Formula; Case; Functional; Hg–N(ring) Wiberg bond index
[Hg(C3H4N2)2(H2O)2]²⁺ dissolved in water; "roughly seesaw, singlet, ligand bound by 2 ring N, protonated at ring N ×2; ligand, in any protonation state: imidazole"; ωB97M-V/SMD//B3LYP-D4 with no outer waters; 0.40